First-principles data

HSE06 run on Cd₂K₂O₄RbTl in P4mm, (1,1) superlattice finished: volume = 23.1 Å³ per atom
HSE06 run on Pd3AuIn in C2/c finished: density of states within about 0.4 eV of the Fermi level = 0.279 states/eV per atom
PET-OMat-S (machine-learned potential) run on GeIr₂NbSiTi in P-6m2, (2,2) superlattice finished: bulk modulus = 209 GPa
r²SCAN+D3(BJ) run on ZrI2Cl in Ama2 (remark: doubtful: the cell's symmetry or starting geometry may have kept it from a lower structure) finished: calculated band gap = 0.00 eV